Calculated properties

[PET-MAD-S 1.6 (machine-learned potential)] NaHgS (C2/m, no. 12): volume = 26.7 Å³/atom
[r²SCAN+D3(BJ)-ATM] CCl2F3I (Cmce, no. 64), +1.2% strain applied along the [001] axis: volume = 21.3 Å³/atom
[HSE06+D3] C10H10Br4N2Pt (C2/m, no. 12): volume = 12.8 Å³/atom
[HSE] MgZnLa2Sn2 (Immm, no. 71): volume = 27.6 Å³/atom